{"compound": "weissbergite (TlSbS₂)", "space_group": "P1̄, no. 2", "system": "phosphorus-on-sulfur substitution (site 4 of 4), 1 in 16", "method": "PET-OMat-S (machine-learned potential)", "energy of substitution [eV]": 1.56}
{"compound": "Zr₂Ge₃SiN₈", "space_group": "R3m, no. 160", "system": "tin-on-silicon substitution, 1 in 4", "method": "HSE", "remark": "doubtful: it includes the strain energy of another functional's geometry", "energy of substitution [eV]": 2.42}